Calculated properties

When Ba2MgPd3Sn4 (P-4m2) is calculated with DFT-r2SCAN, the (ρλ)_max (worst transport axis) is 32.6 ×10⁻¹⁶ Ω m².
When Sc2Zn4Al3 (Cmce, No. 64) is calculated with DFT-r2SCAN, the (ρλ)_max (worst transport axis) is 24.2 ×10⁻¹⁶ Ω m².